Computed values

1. C4H12F4O2S2Sn2 (space group P-1): CHGNet 0.3.0+D3(BJ) (machine-learned potential) lowest optical phonon at the zone centre (negative if imaginary) 33.33 cm⁻¹